Computed values

| formula | case | method | remark | result |
|---|---|---|---|---|
| InGaZnO4 (amorphous, low density, 4.75 g/cm³) | Zn atom (bonded to 3 O; to 4 O without the defect; 3.00 Å from the defect) at an O vacancy (charge +2; the missing O was bonded to 2 Ga and 1 Zn; nearest metals Ga at 2.5 Å, Ga at 2.9 Å, Zn at 3.0 Å, Ga at 3.6 Å and In at 3.8 Å) | DFT (r2SCAN) | such values missed their lab check; a learned potential made the glass | quadrupole coupling C_Q of ⁶⁷Zn 48.9 MHz; field-gradient asymmetry η 0.48 |
| amorphous Ga-Zn-O with Ga:Zn = 1:1 | Zn atom (bonded to 4 O; 3.30 Å from the defect) at interstitial H (charge -1; as H on metal; nearest metals Zn at 1.7 Å, Zn at 1.9 Å, Ga at 2.4 Å, Ga at 3.2 Å and Zn at 3.3 Å) | DFT (r2SCAN) | such values missed their lab check; a learned potential made the glass; usually not the lowest form at this charge; the sign means little, as η is near 1 | quadrupole coupling C_Q of ⁶⁷Zn -21.9 MHz; field-gradient asymmetry η 0.96 |
| amorphous indium gallium zinc oxide with an atomic ratio of In:Ga:Zn = 3:1:2 | Zn atom (bonded to 4 O at 1.91 to 2.07 Å), defect-free, melt-quenched sample 2 | r2SCAN with semicore states | such values missed their lab check; a learned potential made the glass | quadrupole coupling C_Q of ⁶⁷Zn -27.2 MHz |
| amorphous In-Ga-Zn oxide (In:Ga:Zn = 1:2:1) | Zn atom (bonded to 3 O; to 4 O without the defect; 2.08 Å from the defect) at an O vacancy holding one H (charge +1; as H on metal; the missing O was bonded to 1 Ga and 3 Zn; nearest metals Zn at 1.7 Å, Zn at 1.9 Å, Zn at 2.1 Å, Ga at 2.7 Å and In at 3.5 Å) | HSE06 on r2SCAN geometries | such values missed their lab check; a learned potential made the glass; the sign means little, as η is near 1 | quadrupole coupling C_Q of ⁶⁷Zn -41.2 MHz |
| amorphous In-Ga-Zn oxide (In:Ga:Zn = 1:1:4) | Zn atom (bonded to 4 O at 1.86 to 2.03 Å), defect-free, quenched sample 2 | DFT (r2SCAN) | such values missed their lab check; a learned potential made the glass | quadrupole coupling C_Q of ⁶⁷Zn -22.4 MHz; field-gradient asymmetry η 0.66 |
| amorphous Ga-Zn-O with Ga:Zn = 1:5 | Zn atom (bonded to 4 O; 3.97 Å from the defect) at an O vacancy holding one H (charge +1; as H on metal; the missing O was bonded to 1 Ga and 3 Zn; nearest metals Zn at 1.5 Å, Zn at 2.1 Å, Zn at 2.1 Å, Ga at 2.4 Å and Zn at 3.4 Å) | DFT (r2SCAN) | such values missed their lab check; a learned potential made the glass | quadrupole coupling C_Q of ⁶⁷Zn 11.1 MHz; field-gradient asymmetry η 0.75 |
| amorphous indium gallium zinc oxide with an atomic ratio of In:Ga:Zn = 2:1:1 | Zn atom (bonded to 4 O at 1.90 to 2.00 Å), defect-free, melt-quenched sample 1 | LAK on r2SCAN geometries | such values missed their lab check; a learned potential made the glass | quadrupole coupling C_Q of ⁶⁷Zn 13.9 MHz |
| amorphous In-Ga-Zn oxide (In:Ga:Zn = 5:1:3) | Zn atom (bonded to 4 O; 3.65 Å from the defect) at interstitial H (charge -1; as H on metal; nearest metals In at 1.8 Å, Ga at 2.0 Å, Ga at 2.6 Å, Zn at 2.8 Å and In at 3.4 Å) | HSE06 on r2SCAN geometries | such values missed their lab check; a learned potential made the glass; usually not the lowest form at this charge | quadrupole coupling C_Q of ⁶⁷Zn 29.5 MHz |
| amorphous In-Zn oxide (In:Zn = 1:3) | Zn atom (bonded to 4 O at 1.94 to 1.99 Å), defect-free, quenched sample 3 | DFT (r2SCAN) | such values missed their lab check; a learned potential made the glass; the sign means little, as η is near 1 | quadrupole coupling C_Q of ⁶⁷Zn 13.9 MHz; field-gradient asymmetry η 0.91 |
| amorphous indium gallium zinc oxide with an atomic ratio of In:Ga:Zn = 1:3:6 | Zn atom (bonded to 3 O; to 4 O without the defect; 2.12 Å from the defect) at an O vacancy (charge 0; the missing O was bonded to 2 Ga and 2 Zn; nearest metals Ga at 1.4 Å, Ga at 1.6 Å, Zn at 2.1 Å, Zn at 2.5 Å and Zn at 3.3 Å) | LAK on r2SCAN geometries | such values missed their lab check; a learned potential made the glass | quadrupole coupling C_Q of ⁶⁷Zn 35.8 MHz |
| amorphous indium gallium zinc oxide with an atomic ratio of In:Ga:Zn = 2:2:1 | Zn atom (bonded to 4 O; 3.65 Å from the defect) at interstitial H (charge +1; as a hydroxyl; nearest metals In at 2.5 Å, In at 2.7 Å, In at 2.7 Å, In at 2.7 Å and Zn at 2.7 Å) | HSE06 on r2SCAN geometries | such values missed their lab check; a learned potential made the glass; includes a lasting rearrangement of the glass | quadrupole coupling C_Q of ⁶⁷Zn 16.2 MHz |
| amorphous indium gallium zinc oxide with an atomic ratio of In:Ga:Zn = 1:4:1 | Zn atom (bonded to 4 O; to 5 O without the defect; 3.74 Å from the defect) at an O vacancy holding one H (charge +1; as H on metal; the missing O was bonded to 3 Ga; nearest metals Ga at 1.8 Å, Ga at 2.3 Å, Ga at 2.8 Å, Ga at 3.0 Å and Ga at 3.1 Å) | DFT (r2SCAN) | such values missed their lab check; a learned potential made the glass | quadrupole coupling C_Q of ⁶⁷Zn -8.1 MHz; field-gradient asymmetry η 0.18 |
| amorphous indium gallium zinc oxide with an atomic ratio of In:Ga:Zn = 5:1:6 | Zn atom (bonded to 4 O; 3.86 Å from the defect) at interstitial H (charge -1; as H on metal; nearest metals Zn at 1.7 Å, Zn at 1.7 Å, Zn at 1.8 Å, In at 2.9 Å and Zn at 3.3 Å) | HSE06 on r2SCAN geometries | such values missed their lab check; a learned potential made the glass; usually not the lowest form at this charge; includes a lasting rearrangement of the glass | quadrupole coupling C_Q of ⁶⁷Zn 28.4 MHz |
| amorphous In-Zn-O with In:Zn = 1:5 | Zn atom (bonded to 4 O; 3.90 Å from the defect) (the higher in coupling of 2 such) at interstitial H (charge -1; as H on metal; nearest metals Zn at 1.6 Å, Zn at 1.7 Å, Zn at 2.4 Å, Zn at 2.6 Å and Zn at 3.1 Å) | LAK on r2SCAN geometries | such values missed their lab check; a learned potential made the glass; usually not the lowest form at this charge | quadrupole coupling C_Q of ⁶⁷Zn -16.8 MHz |
| amorphous In-Zn-O with In:Zn = 1:1 | Zn atom (bonded to 4 O; 2.07 Å from the defect) at an O vacancy (charge +2; the missing O was bonded to 3 In and 1 Zn; nearest metals Zn at 2.1 Å, In at 2.4 Å, In at 2.6 Å, In at 2.7 Å and Zn at 2.8 Å) | DFT (r2SCAN) | such values missed their lab check; a learned potential made the glass | quadrupole coupling C_Q of ⁶⁷Zn 19.4 MHz; field-gradient asymmetry η 0.56 |
| amorphous indium gallium zinc oxide with an atomic ratio of In:Ga:Zn = 1:1:2 | Zn atom (neighbours O at 1.94, 1.98 and 2.12 Å; H at 1.66 Å; nearest metal Zn at 2.89 Å; 1.66 Å from the defect) at an O vacancy holding one H (charge +1; as H on metal; the missing O was bonded to 1 Ga and 2 Zn; nearest metals Zn at 1.7 Å, Zn at 1.8 Å, Ga at 2.6 Å, Zn at 3.1 Å and Ga at 3.2 Å) | LAK on r2SCAN geometries | such values missed their lab check; a learned potential made the glass | quadrupole coupling C_Q of ⁶⁷Zn 19.9 MHz; field-gradient asymmetry η 0.67 |
| amorphous indium gallium zinc oxide with an atomic ratio of In:Ga:Zn = 1:3:2 | Zn atom (bonded to 4 O at 1.92 to 1.99 Å), defect-free, melt-quenched sample 7 | DFT (r2SCAN) | such values missed their lab check; a learned potential made the glass | quadrupole coupling C_Q of ⁶⁷Zn 9.4 MHz; field-gradient asymmetry η 0.55 |
| amorphous In-Ga-Zn oxide (In:Ga:Zn = 4:2:3) | Zn atom (bonded to 4 O; 3.11 Å from the defect) at an O vacancy holding one H (charge -1; as H on metal; the missing O was bonded to 3 In; nearest metals In at 1.7 Å, In at 2.1 Å, In at 2.3 Å, Ga at 3.0 Å and Zn at 3.1 Å) | HSE06 on r2SCAN geometries | such values missed their lab check; a learned potential made the glass; it may ionize in a larger cell; metals trap two of the electrons, and in HSE06 such forms are almost never as stable as charge +1 | quadrupole coupling C_Q of ⁶⁷Zn 25.7 MHz |
| amorphous indium gallium zinc oxide with an atomic ratio of In:Ga:Zn = 2:1:2 | Zn atom (bonded to 4 O at 1.89 to 2.01 Å), defect-free, melt-quenched sample 1 | LAK on r2SCAN geometries | such values missed their lab check; a learned potential made the glass | quadrupole coupling C_Q of ⁶⁷Zn 25.5 MHz |
| amorphous indium gallium zinc oxide with an atomic ratio of In:Ga:Zn = 3:2:1 | Zn atom (bonded to 4 O; 3.99 Å from the defect) at an O vacancy holding two H (charge +2; as one H on metal and a hydroxyl; the missing O was bonded to 2 In and 1 Zn; nearest metals In at 1.9 Å, Zn at 2.3 Å, In at 2.6 Å, Ga at 2.9 Å and Ga at 3.3 Å) | HSE06 on r2SCAN geometries | such values missed their lab check; a learned potential made the glass | quadrupole coupling C_Q of ⁶⁷Zn 26.5 MHz |